DFT results

At the r²SCAN level, Ba2MgAg3 (space group Fmmm) shows a mean atoms-in-molecules (AIM) basin volume for Ba of 30.9 Å3, a mean atoms-in-molecules (AIM) basin volume for Mg of 17.4 Å3 and a mean atoms-in-molecules (AIM) basin volume for Ag of 36.3 Å3.